First-principles data

Calculations on cubic PtFeNi₆ intermetallic (Fm-3m) with GGA-PBEsol yield a volume of 11 A^3/atom. With GGA-PBE, we obtain for rhombohedral Pb1 Se1 Sn1 Te1 (11-20) (R3m) (t_film = 6.7 Å) an ionization potential (IP) of 4.5 eV. With GGA-PBE, we obtain for Mg substituting for In in a sheet of InGaSSe (1 in 9) a largest single-site spin moment (m_max) of 0.176 μB. With PBE+U, we obtain for rutile vanadium dioxide (100) (t_film = 11.5 Å) a work function of 6.0 eV. Experimentally, VO2 (P21/c) has a work function of 4.81 eV. Calculations on Ti on the Re site (TiRe) in hexagonal ReFe₃ intermetallic (P6₃/mmc) (16.7% Ti-doped) with GGA-PBE yield a unit-cell edge length a of 5.083 Å, a lattice constant c of 4.069 Å, a mean distance between the dopant and its 12 nearest neighbours of 2.559 Å and a ΔV/V (per-atom volumes) of 0.530 %. With DFT-LDA, we obtain for a (110)-oriented surface of tetragonal CoAgAl₂ intermetallic (P4/mmm) (t_film = 4.0 Å) (remark: doubtful) a work function of 4.8 eV. With PBE+D3(BJ), we obtain for a 2D slab of 2H-tin disulfide (1-layer) a cleavage energy of 0.3 J/m². Calculations on orthorhombic hafnium titanium carbide (HfTiC) (Cmmm) with GGA-PBE yield a volume of 15 A^3/atom. Calculations on a (100)-oriented surface of tetragonal calcium strontium oxide (CaSrO₄) (I422) (t_film = 9.7 Å) with PBE0@PBE yield a conduction band minimum below the vacuum level of 0.7 eV. Calculations on a neutral Zn vacancy (site 1 of 2) in MgZn3F8 (Immm) (36-atom cell) with r2SCAN+D4 yield a net spin magnetic moment per cell of 2 μB and a largest single-site spin moment (m_max) of 0.229 μB. With GGA-PBE, we obtain for a (010)-oriented surface of orthorhombic tungsten zirconium silicide (WZrSi₂) (Pmc2₁) (t_film = 5.0 Å) an average nearest-neighbor distance of 2.528 Å, a slab thickness between the outermost nuclei of 4.334 Å and a separation of the closest pair of atoms of 2.410 Å. With HSE06 hybrid DFT, we obtain for monoclinic S3 Se1 Sn1 V1 (P2₁/m) a computed E_gap of 0.0 eV. With SevenNet-l3i5 (machine-learned potential), we obtain for a neutral native As interstitial (Asᵢ) in trigonal As1 Ga2 N1 (P3m1) (36 atoms per supercell, pure elements as reference) (remark: doubtful) a formation energy E_f of 0.7 eV. Calculations on bcc tantalum (001) (t_film = 8.2 Å) with r2SCAN meta-GGA yield a density of states within about 0.2 eV of the Fermi energy of 0.734 states/eV per atom. Calculations on a (100)-oriented surface of titanium dioxide(B) (t_film = 11.6 Å) with GGA-PBEsol (remark: doubtful: the cell's symmetry or starting geometry may have kept it from a lower structure) yield a conduction band minimum below the vacuum level of 4.3 eV. As measured, TiO2 (rutile, P42/mnm) has an electron affinity of 4 eV (single crystal, derived from Au barrier height, assuming effective mass 9 m0, Au Schottky barrier). With HSEsol, we obtain for a neutral H interstitial (Hᵢ) in triclinic titanium niobium vanadium oxide (Ti₂NbVO₈) (P1) (36-atom host supercell) (remark: doubtful) a net spin magnetic moment per cell of 7 μB.